{"formula": "InAl3P4", "sg": "P-43m", "case": "Na on In's site, an ordered alloy", "xc": "DD-RSH-CAM", "distance from the Na atom to its nearest neighbour, P (charge -2) [Å]": 2.58, "displacement of the Na atom from the lattice site (charge -2) [Å]": 0.01}